WMoSe4 (Pmma), sheet, 1 layer by optB88-vdW → electron affinity (EA) 3.91 eV
Ga3V3N8 (Pm), Si substituting for N (site 3 of 8), 1 in 16 by DFT-PBEsol → computed largest gap near E<sub>F</sub> 0.346 eV, computed highest occupied to lowest unoccupied eigenvalue gap 0.000 eV
h-GaTe, free-standing 2D crystal, 1 layer by PBE+D3(BJ) → ΔE<sub>f</sub> -0.25 eV per atom
CuAu-type NiPt, (110) facet, 9.5 Å film by DFT (LDA) → net magnetic moment μ 0.38 μ_B/atom
Al2 Ga1 In3 N6 (P3m1), Sc<sub>In</sub> defect (site 3 of 3), 1 in 9 by DFT (r2SCAN) → energy of substitution -3.66 eV
Se3 Te1 W2 (Pmc2<sub>1</sub>), free-standing 2D crystal, 2 layers by PBE+D3(BJ) → cleavage energy E<sub>cl</sub> 0.61 J/m2
CdHgSe2 (P3m1), (11-20) surface, 8.7 Å film by DFT-PBEsol → mean NN distance 2.592 Å, slab thickness between the outermost nuclei 6.892 Å, minimum nearest-neighbour distance 2.566 Å
GaPSe4 (I-4), (100) surface, 12.0 Å film by HSE06@PBE → E<sub>vac</sub> − E<sub>VBM</sub> 6.45 eV
B2 RuAl, Si<sub>Al</sub> defect, 1 in 16 by DFT (r2SCAN) → energy of substitution -0.35 eV
O1 Rb1 (Immm) by DFT-PBEsol → cell volume per atom 21.7 A^3/atom
Ag2 Cl2 Cs1 I1 (P2<sub>1</sub>/m) by PET-OMat-S (machine-learned potential) → bulk modulus B 6 GPa
Ti3MoN2 (Imm2), (100) surface, 8.3 Å film by PET-MAD-S 1.6 (machine-learned potential) → surface formation energy 2.22 J/m2
C1 Ge1 Pb2 (R3m) by DFT-PBE → average DOS within approximately ±0.4 eV of the Fermi level 0.270 states/eV per atom
Ge6 Sc5 Ta5 (Pm) by DFT-PBE → ΔE<sub>f</sub> -0.53 eV per atom
As1 Bi1 (R3m), Vac<sub>As</sub><sup>0</sup> defect, 32-atom cell by DFT (LDA) → computed highest occupied to lowest unoccupied eigenvalue gap 0.000 eV
Ni1 Sn2 Zn1 (P-3m1), (11-20) facet, 6.2 Å film by DFT (LDA) → average DOS within approximately ±0.2 eV of the Fermi level 0.591 states/eV per atom